Formula & Symmetry & System & Theory & Remark & Result & lab value \\
\hline
CrIr$_{3}$ & Pm-3m & titanium substitutional on chromium ($\mathrm{Ti_{Cr}}$), 1 out of 8 & HSE06 hybrid DFT & - & electronic density of states near the Fermi level (within about 0.4 eV) 0.524 states/eV per atom; spin polarization near E$_{F}$ 35.98 %; total magnetic moment per cell 10.43 Bohr magnetons; largest on-site spin moment 2.952 Bohr magnetons & - \\
beta-GaSe & P6$_{3}$/mmc & ruthenium substitutional on gallium ($\mathrm{Ru_{Ga}}$), 1 out of 16 & DFT-LDA & doubtful: it includes the strain energy of another functional's geometry & substitutional energy 2.81 eV & - \\
Sc$_{3}$Ga$_{4}$Ge$_{2}$(10-10) surface & P-62m & 17.8-Å-thick slab & r2SCAN meta-GGA & - & work function φ 3.57 eV & - \\
ZrNbNiSi$_{2}$ & C2/m & - & HSE06 hybrid DFT & doubtful: it includes the strain energy of another functional's geometry & formation energy -0.90 eV atom⁻¹ & - \\
CaLaPdCu & Pm & - & HSE06 hybrid DFT & - & electronic density of states near the Fermi level (within about 0.4 eV) 0.560 states/eV per atom & - \\
RuZn$_{4}$(110) surface & I4/m & 4.4-Å-thick slab & r2SCAN meta-GGA & - & surface energy 1.21 J/m² & - \\
Zr2PdNiGe4 & Pm & Sb substituting for Ge (next to 3 Ge, 2 Ni, 2 Pd and 2 Zr), 1 in 16 & SCAN+rVV10 & - & electronic density of states near the Fermi level (within about 0.4 eV) 0.385 states/eV per atom & - \\
MgPb3S3Se & Cm & (010) surface, 6.1 Å film & HISS & - & calculated electronic band gap 1.29 eV & - \\
SrMg$_{2}$O$_{3}$(100) surface & Immm & 6.7-Å-thick slab & HISS+SOC & - & ionization energy 5.88 eV & - \\
ScCrAs$_{2}$ & R-3m & - & HSE06 hybrid DFT & doubtful: it includes the strain energy of another functional's geometry & formation energy -0.95 eV atom⁻¹ & - \\
CdTe(010) surface & Pbca & 9.2-Å-thick slab & HLE17 & - & electron affinity 4.57 eV & CdTe (F-43m): electron affinity 4.5 eV (300 K) \\
AuAl & Cmcm & - & vdW-DF-C09 & - & electronic density of states near the Fermi level (within about 0.4 eV) 0.252 states/eV per atom & - \\
CoGa2Al6 & P-62m & - & DFT (PBEsol) & - & V/N 15.6 Å³/atom & - \\
Ba$_{2}$CuAuO$_{4}$ & P4/mmm & neutral missing copper atom ($\mathrm{v_{Cu}}$), 32-atom simulation cell & DFT (PBEsol) & doubtful & total magnetic moment per cell 3.647 Bohr magnetons & - \\
NbRhNi(100) surface & Amm2 & 9.6-Å-thick slab & r2SCAN+rVV10 & - & work function φ 4.53 eV & - \\
Bi$_{5}$SbTe$_{9}$ & P3m1 & neutral missing bismuth atom ($\mathrm{v_{Bi}}$) (site 1 of 5), 45-atom simulation cell, with respect to the elemental phases & SOGGA & doubtful: it includes the strain energy of another functional's geometry & defect formation energy 2.79 eV & - \\
In$_{2}$Ga$_{3}$AsSb$_{4}$(100) surface & Imm2 & 8.7-Å-thick slab & vdW-DF3-opt1 & doubtful: it includes the strain energy of another functional's geometry & surface energy 0.55 J/m² & - \\
Mg$_{4}$RhNi & P4/mmm & neutral missing rhodium atom ($\mathrm{v_{Rh}}$), 24-atom simulation cell & MS-PBEl & - & electronic density of states near the Fermi level (within about 0.4 eV) 0.445 states/eV per atom & - \\
CrMoCN & P3m1 & - & DFT (PBEsol) & - & minimum optical phonon frequency ω$_{min}$ at the Γ point (imaginary modes negative) 150.7 cm-1 & - \\
Ti2MnTe6 & P-3m1 & neutral Mn-on-Ti antisite, 36-atom cell & r2SCAN meta-GGA & - & electronic density of states near the Fermi level (within about 0.4 eV) 0.431 states/eV per atom; spin polarization near E$_{F}$ 40.40 %; total magnetic moment per cell 16.17 Bohr magnetons; largest on-site spin moment 3.851 Bohr magnetons & - \\
MgBeGe$_{2}$P$_{3}$Sb & P1 & - & r2SCAN+rVV10 & doubtful & effective mass of electrons 0.23 m₀ & - \\
HfTa$_{6}$Mo$_{2}$(100) surface & C2/m & 9.8-Å-thick slab & HSE06 hybrid DFT & - & work function φ 3.92 eV & - \\
ordered Sn$_{0.25}$Si$_{0.25}$Ge$_{0.5}$(10-10) surface & P-3m1 & d$_{slab}$ = 7.1 Å, hydrogen termination & HSE06 hybrid DFT & - & ionization energy 4.80 eV & - \\
FePt$_{3}$Cu$_{2}$ & Cmmm & - & HSE06 hybrid DFT & - & calculated electronic band gap 0.00 eV & - \\